First-principles data

Task: estimate the r2SCAN on r2SCAN+rVV10 geometries result for a surface Si atom (bonded to 4 O; 0.6 Å below the surface's top heavy atom; one of 14 alike) of bare α-quartz SiO2(0001), closed by siloxane bridges.
Answer: atoms-in-molecules (AIM) charge on Si in the ground state 3.22 e, Bader charge on Si in the core-hole state, including the charge of the hole 3.50 e and range (max − min) of Si 2p3/2 shifts over like atoms in the initial-state approximation 0.05 eV